Calculated properties

1. Mo5GeB2 in I4/mcm, (213) surface: DFT-r2SCAN surface energy 2.66 J/m²
2. UPt8 in I4/mmm, (411) surface: r2SCAN+rVV10 surface energy 2.12 J/m²
3. AgCuZnSnTe4 in I-4, (101) surface: r2SCAN+rVV10 surface energy 0.46 J/m²
4. Zr5Si3N(0001) surface in P6_3/mcm: DFT-r2SCAN surface energy 2.00 J/m²
5. VRh2Be(311) surface in Fm-3m: DFT-r2SCAN surface energy 2.37 J/m²
6. Sr3Pt4In4(011) surface in Immm: DFT-r2SCAN surface energy 0.77 J/m²
7. La2ZnNiO6 in R-3, (10-14) surface, no spin: DFT-r2SCAN surface energy 1.28 J/m²
8. Hf4ZrC4(31-2) surface in Cm: DFT-r2SCAN surface energy 1.93 J/m²
9. Bi6MoO12(10-10) surface in R-3: DFT-r2SCAN surface energy 0.29 J/m²
10. Zr2Zn3Al(101) surface in Pmm2: DFT-r2SCAN surface energy 1.77 J/m²
11. Ni7PtSi8(1-10) surface in P-1, no spin: r2SCAN+rVV10 surface energy 2.11 J/m²
12. ScIn(BO3)2(10-14) surface in R-3: DFT-r2SCAN surface energy 0.94 J/m²
13. Sr2CuO2Br(10-17) surface in R-3m: r2SCAN+rVV10 surface energy 0.69 J/m²
14. Ag16ScIn7B8S32(110) surface in I-4: DFT-r2SCAN surface energy 0.38 J/m²
15. Al2TeSe2 in Cc, (100) surface: DFT-r2SCAN (remark: may be polar) surface energy 0.45 J/m²
16. HfFeAl(110) surface in Cmcm: DFT-r2SCAN surface energy 2.26 J/m²